Simulation summary

RPBE//rev-vdW-DF2 predicts that adsorbed MoHO$_{2}$F on Mo(110) (remark: the same calculation in rev-vdW-DF2 missed its lab check) has a formation energy relative to Mo(s), HF(g), H$_{2}$O(g) and H$_{2}$(g) of -2.83 eV.
RPBE//rev-vdW-DF2 predicts that SiBrI/C54-TiSi$_{2}$(131) (Si/Ti-terminated, axis convention a < b < c) (remark: the same calculation in rev-vdW-DF2 missed its lab check; a bond is so stretched that an adsorbate may be little more than its pieces; some starts fell apart, so it may be short-lived) has a reaction energy of formation from gaseous HBr, SiH$_{4}$, HI and H$_{2}$ of -2.86 eV.
r²SCAN+rVV10//rev-vdW-DF2 gives SiI$_{2}$CH$_{3}$ on the Si-terminated (10-12) surface of TaSi$_{2}$ (remark: the same calculation in rev-vdW-DF2 missed its lab check) a reaction energy of formation from gaseous CH$_{4}$, SiH$_{4}$, HI and H$_{2}$ of -2.47 eV.
r²SCAN+rVV10//rev-vdW-DF2 gives cyclo[CH2CH2CHCHCH] adsorbed on Si-terminated PtSi(011) (axes b < a < c) (remark: the same calculation in rev-vdW-DF2 missed its lab check) an E$_{form}$ using CH$_{4}$ gas and H$_{2}$ gas as references of 3.85 eV.
HISS gives oxygen interstitial defect in a-Ga-Zn-O, Ga/Zn = 1/1 (at a site where it rests at charge 0 as a peroxide ion, with O bonded to Ga at 1.94 Å, Zn at 2.05 Å, Zn at 2.06 Å, and O bonded to Zn at 1.95 Å, Zn at 2.33 Å, Zn at 2.41 Å, Fermi level at the conduction band minimum, against ½O2) (remark: a learned potential made the glass; not checked against measurements, and a related check on crystals missed; one site in one model) a formation energy at charge 0 of 1.00 eV and a formation energy at charge -2 of -2.54 eV.
HSE06 gives an interstitially incorporated N$_{2}$ molecule in amorphous indium-gallium oxide (In:Ga molar ratio of 2:1) (next to a void, where at charge 0 it settles as molecular N$_{2}$, both N atoms lacking metal bonds, Fermi level at the bottom of the conduction band, N$_{2}$ gas as the reference state) (remark: a learned potential made the glass; not checked against measurements; without dispersion; one site in one model) a formation energy at charge 0 of 2.46 eV.
r²SCAN+rVV10//rev-vdW-DF2 gives SiCl2CH2CHCH2 adsorbed on Ni/Si-terminated NiSi(111) (remark: the same calculation in rev-vdW-DF2 missed its lab check) a reaction energy of formation from gaseous CH$_{4}$, SiH$_{4}$, HCl and H$_{2}$ of -0.97 eV.
optB88-vdW//rev-vdW-DF2 predicts that cyclic CH$_{2}$CH$_{2}$CH$_{2}$CH$_{2}$CH$_{2}$CH$_{2}$CH$_{2}$CH adsorbed on the Rh(111) surface (remark: the same calculation in rev-vdW-DF2 missed its lab check) has an E$_{form}$ using CH$_{4}$ gas and H$_{2}$ gas as references of 5.16 eV.
rev-vdW-DF2 predicts that adsorbed RuI on Ru(0001) (remark: this method missed its lab check; a pose with a barely broken bond is lower; some starts fell apart, so it may be short-lived) has a ΔE$_{f}$ (vs. Ru(s), HI(g), H$_{2}$(g)) of -0.68 eV.
r²SCAN+rVV10//rev-vdW-DF2 gives Ti(CH3CH(CH3)O)(CH3C(CH3)O) adsorbed on N/Ti-terminated TiN(100) (remark: the same calculation in rev-vdW-DF2 missed its lab check) a formation energy relative to Ti(s), CH$_{4}$(g), H$_{2}$O(g) and H$_{2}$(g) of 1.76 eV.
HISS gives an interstitial O$_{2}$ molecule in 1:3:6 amorphous In-Ga-Zn oxide (ratio In:Ga:Zn) (relative to O$_{2}$ gas with E$_{F}$ at the conduction band minimum, for a void-adjacent site whose q = 0 configuration is triplet O$_{2}$ with neither O metal-bound) (remark: a learned potential made the glass; not checked against measurements, and a related check on crystals missed; without dispersion; one site in one model) a formation energy at charge 0 of 0.49 eV, a formation energy at charge -1 of -0.24 eV and a formation energy at charge -2 of -1.28 eV.
HSE06 predicts that H_i close to the Si(001)–Al$_{2}$O$_{3}$ boundary (0.2 Å into the Si from interface 2, the lower (001) face of Si against Al2O3, bonded to 1 O at charge +1, bonded to 1 Si at charge -1, Fermi level at the VBM of Si, against H2 molecules) (remark: one site in one model; not checked against measurements) has a formation energy of the defect with charge q = +1 of 0.27 eV, a formation energy of the defect with charge q = 0 of 1.22 eV and a formation energy of the defect with charge q = -1 of 1.60 eV.
RPBE//rev-vdW-DF2 gives adsorbed CH$_{3}$N(CH)CH on Ni(111) (remark: the same calculation in rev-vdW-DF2 missed its lab check) an E$_{f}$ [CH$_{4}$(g)/NH$_{3}$(g)/H$_{2}$(g) reference] of 4.99 eV.
rev-vdW-DF2 gives CHCCC adsorbed on Al-terminated Al3Ta(110) (remark: this method missed its lab check) an E$_{form}$ using CH$_{4}$ gas and H$_{2}$ gas as references of 6.71 eV.
HISS predicts that an O vacancy near the interface of SiO2 on the polar faces of GaN (2.5 Å into the amorphous SiO2 from interface 1, the Ga face, (0001), of GaN against SiO2, at a site bonded to 2 Si, Fermi level at the VBM of GaN, against O2 molecules) (remark: one site in one model; not checked against measurements) has a formation energy of the defect with charge q = +1 of 4.29 eV and a formation energy of the defect with charge q = 0 of 5.59 eV.
RPBE//rev-vdW-DF2 predicts that CCHCHCHC on the Si-terminated (110) surface of Mo$_{3}$Si (remark: the same calculation in rev-vdW-DF2 missed its lab check) has an E$_{form}$ using CH$_{4}$ gas and H$_{2}$ gas as references of 7.51 eV.
HSE06 (relaxed in HSE06) predicts that substitutional Cl at the O site in a-InGaZnO with In:Ga:Zn = 2:3:1 (at an O site with original bond lengths of 1.84 and 1.87 Å (Ga–O) and 2.07 Å (In–O), E$_{F}$ at the CBM, relative to ½Cl$_{2}$ and ½O$_{2}$) (remark: a learned potential made the glass; not checked against measurements; one site in one model; the ion has left its site, so it's more like an interstitial near a neutral vacancy; includes a lasting rearrangement of the glass; the glass itself moved as HSE06 relaxed it) has a formation energy at charge -1 of 3.32 eV.
r²SCAN gives F_i defect in amorphous In-Ga-Zn oxide, cation ratio In:Ga:Zn = 1:4:1 (fluoride site at q = -1, bond lengths F–Ga 1.98 and 2.32 Å, F–In 2.20 Å, E$_{F}$ at the CBM, referenced to ½F$_{2}$) (remark: a learned potential made the glass; not checked against measurements; one site in one model; includes a lasting rearrangement of the glass) a formation energy at charge -1 of -3.67 eV.
HISS gives interstitial hydrogen near the interfaces of Si$_{3}$N$_{4}$ with the two polar faces of Al$_{0.25}$Ga$_{0.75}$N (1.2 Å into the Al0.25Ga0.75N from interface 1, the metal face, (0001), of Al0.25Ga0.75N against Si3N4, bonded to 1 N at charge +1, bonded to 2 Al + 1 Ga at charge -1, Fermi level at the VBM of Al0.25Ga0.75N, against H2 molecules) (remark: one site in one model; not checked against measurements) a formation energy of the defect with charge q = +1 of -1.46 eV.
optB88-vdW//rev-vdW-DF2 gives Al(N(CH3)2)(CH3) adsorbed on Al-terminated Al3Ti(110) (remark: the same calculation in rev-vdW-DF2 missed its lab check) a formation energy relative to Al(s), CH$_{4}$(g), NH$_{3}$(g) and H$_{2}$(g) of 0.34 eV.
optB88-vdW//rev-vdW-DF2 predicts that adsorbed CHCHCHCHC(CH)O on Ir(211) (remark: the same calculation in rev-vdW-DF2 missed its lab check) has an E$_{f}$ [CH$_{4}$(g)/H$_{2}$O(g)/H$_{2}$(g) reference] of 4.82 eV.
HISS gives an O vacancy near the interface of amorphous Al2O3 on amorphous InGaZn4O7 (2.6 Å into the amorphous InGaZn4O7 from interface 2, at a site bonded to 3 In, Fermi level at the VBM of amorphous InGaZn4O7, against O2 molecules) (remark: one site in one model; not checked against measurements) a formation energy of the defect with charge q = +1 of 1.06 eV and a formation energy of the defect with charge q = 0 of 4.04 eV.
rev-vdW-DF2 predicts that Ti(cyclo[CCHCHCHCH])Cl3 adsorbed on Si-terminated TiSi(210) (axes b < c < a) (remark: this method missed its lab check; a bond is so stretched that an adsorbate may be little more than its pieces) has a formation energy relative to Ti(s), CH$_{4}$(g), HCl(g) and H$_{2}$(g) of -1.02 eV.
r²SCAN predicts that F_O in amorphous In-Ga oxide (In:Ga = 1:1) (at an O site originally bonded to Ga at 1.82 Å, In at 2.03 Å, Ga at 2.11 Å, Fermi level at the conduction band minimum, against ½F2 and ½O2) (remark: a learned potential made the glass; not checked against measurements; one site in one model) has a formation energy at charge +1 of -1.08 eV.